Computed values

InGa(BO3)2 (space group R-3) / r²SCAN / density 5.29 g/cm3 / energy relative to competing phases -2 meV/atom / atomization energy per atom 5.78 eV atom⁻¹
BeThN (space group Cmcm) / r²SCAN / density 9.33 g/cm3 / energy relative to competing phases 23 meV/atom / atomization energy per atom 6.01 eV atom⁻¹ / D(EF) 0.34 per eV per atom
YSb3Se6 (space group P21/m) / r2SCAN+rVV10 / density 5.56 g/cm3 / energy relative to competing phases 12 meV/atom / atomization energy per atom 3.65 eV atom⁻¹
Ba5Pt3 (space group C2/m) / r²SCAN / density 7.49 g/cm3 / energy relative to competing phases 59 meV/atom / atomization energy per atom 4.10 eV atom⁻¹ / D(EF) 0.59 per eV per atom
Dy2InTe (space group Cmcm) / r2SCAN+rVV10 / density 8.44 g/cm3 / energy relative to competing phases -24 meV/atom / D(EF) 0.45 per eV per atom
HfMn6Ge6 (space group P6/mmm) / r²SCAN / density 8.59 g/cm3 / energy relative to competing phases 6 meV/atom / atomization energy per atom 4.03 eV atom⁻¹ / D(EF) 0.25 per eV per atom
LuPtP (space group P-6m2) / r²SCAN / density 12.18 g/cm3 / energy relative to competing phases -30 meV/atom / atomization energy per atom 5.87 eV atom⁻¹ / D(EF) 0.32 per eV per atom
ZrSnO3 (space group I4/m) / r²SCAN / density 5.10 g/cm3 / energy relative to competing phases 194 meV/atom / atomization energy per atom 6.11 eV atom⁻¹
Ba2Bi (space group I4/mmm) / r²SCAN / density 5.89 g/cm3 / energy relative to competing phases 23 meV/atom / atomization energy per atom 3.11 eV atom⁻¹ / D(EF) 0.40 per eV per atom
Pr2Mn3Cu9As7 (space group P-6) / r²SCAN / density 7.58 g/cm3 / energy relative to competing phases 26 meV/atom / D(EF) 0.08 per eV per atom
Ca16MnZr15O48 (space group P-1) / r2SCAN0 / density 4.68 g/cm3 / energy relative to competing phases 5 meV/atom
FePt15Sc16O56 (space group C2/m) / r²SCAN / density 7.99 g/cm3 / energy relative to competing phases 7 meV/atom / atomization energy per atom 5.73 eV atom⁻¹
MgCrTi(PO4)3 (space group R3c) / r2SCAN+U / density 3.17 g/cm3 / energy relative to competing phases 4 meV/atom
Sc8Se3S4 (space group C2/m) / r²SCAN / density 4.07 g/cm3 / energy relative to competing phases 71 meV/atom / atomization energy per atom 5.27 eV atom⁻¹ / D(EF) 0.45 per eV per atom
Zr15N16 (space group P-1) / r2SCAN+rVV10 / density 6.95 g/cm3 / energy relative to competing phases 11 meV/atom / atomization energy per atom 7.36 eV atom⁻¹ / D(EF) 0.29 per eV per atom
Pr2Zr2O7 (space group Fd-3m) / r²SCAN / density 6.14 g/cm3 / energy relative to competing phases -40 meV/atom [experiment: density = 6.27 g/cm³]
delta-GaSe (space group P63mc) / r2SCAN+D4 / density 5.00 g/cm3 / energy relative to competing phases -92 meV/atom [experiment: GaSe (phase not stated): density = 5.03 g/cm³ (298 K)]
NiMn2S4 (space group Fd-3m) / r²SCAN / density 4.16 g/cm3 / energy relative to competing phases 4 meV/atom / atomization energy per atom 4.08 eV atom⁻¹ / D(EF) 0.37 per eV per atom
Y2ZrO5 (space group C2/c) / r²SCAN / density 5.30 g/cm3 / energy relative to competing phases 85 meV/atom / atomization energy per atom 7.28 eV atom⁻¹
Mn23B6 (space group Fm-3m) / r²SCAN / density 6.76 g/cm3 / energy relative to competing phases 41 meV/atom / atomization energy per atom 3.99 eV atom⁻¹ / D(EF) 0.57 per eV per atom
BaSbF5 (space group Pbcm) / r2SCAN+rVV10 / density 4.95 g/cm3 / energy relative to competing phases -67 meV/atom / atomization energy per atom 4.66 eV atom⁻¹
Ti2InC MAX phase / r2SCAN+rVV10 / density 6.21 g/cm3 / energy relative to competing phases -41 meV/atom / atomization energy per atom 5.86 eV atom⁻¹ / D(EF) 0.28 per eV per atom [experiment: density = 6.2 g/cm³ (theoretical density from lattice parameters)]
Er3Cu3Sb4 (space group I-43d) / r²SCAN / density 9.17 g/cm3 / energy relative to competing phases -2 meV/atom
Ag2BeSnTe4 (space group I-42m) / r2SCAN+rVV10 / density 5.95 g/cm3 / energy relative to competing phases 59 meV/atom / atomization energy per atom 3.14 eV atom⁻¹
InCrO3 (space group R3c) / r2SCAN+rVV10 / density 6.56 g/cm3 / energy relative to competing phases 45 meV/atom / atomization energy per atom 5.14 eV atom⁻¹
Na3TlBr6 (space group P21/c) / r2SCAN+rVV10 / density 4.43 g/cm3 / energy relative to competing phases 21 meV/atom / atomization energy per atom 2.75 eV atom⁻¹
K2NiF4-type Ca2SiO4 (space group I4/mmm) / r²SCAN / density 3.87 g/cm3 / energy relative to competing phases 157 meV/atom / atomization energy per atom 6.04 eV atom⁻¹ [experiment: Ca2SiO4 (β, larnite, P21/c): density = 3.338 g/cm³ (X-ray density)]
CoTcAs2O6 (space group C2/c) / r2SCAN+U / density 5.05 g/cm3 / energy relative to competing phases 80 meV/atom
CoNiGa2 (space group P4/mmm) / r²SCAN / density 9.02 g/cm3 / energy relative to competing phases 35 meV/atom / atomization energy per atom 4.04 eV atom⁻¹ / D(EF) 0.35 per eV per atom
Y3Ag4Zn4 (space group Immm) / r²SCAN / density 7.18 g/cm3 / energy relative to competing phases 64 meV/atom / atomization energy per atom 3.00 eV atom⁻¹ / D(EF) 0.61 per eV per atom
ZnWO4 (space group P2/c) / r²SCAN / density 7.91 g/cm3 / energy relative to competing phases -54 meV/atom / atomization energy per atom 5.61 eV atom⁻¹ [experiment: density = 7.872 g/cm³ (sanmartinite (wolframite type), 298 K, X-ray density, X-ray diffraction)]
Li2Cd2O3 (space group R-3m) / r²SCAN / density 6.20 g/cm3 / energy relative to competing phases 0 meV/atom / atomization energy per atom 3.53 eV atom⁻¹